DFT results

At the r2SCAN level, CsMnIrH6 [P312] shows a maximum local magnetic moment of 3.88 μ_B, a magnetic polarization J of 0.00 T and an energy of the lowest non-ferromagnetic order relative to the ferromagnetic state of -23 meV per magnetic atom.

According to r2SCAN+U, Be1 Cr1 Fe1 O4 [Pnma] has a volume of 9.3 Å3/atom.